formula  system  method  remark  separation between the B under attack and the departing N [Å]  B(attacked)–S(molecule) distance [Å]  distance between the attacking molecule's sulfur and the transferring hydrogen [Å]  distance of the transferred hydrogen atom from the leaving nitrogen atom [Å]
a-BN with sp² hybridization  reaction B-N + H2S → B-SH + H-N of one molecule with one B-N bond, product, from one representative scissile bond (1.51 Å) with the attacked B centre bound to 3 N and the leaving-group N bound to 3 B at 102° and 125° to the scissile bond  r2SCAN+rVV10  the glass is a bond-switching model; other bonds change too  3.15  1.87  4.32  1.03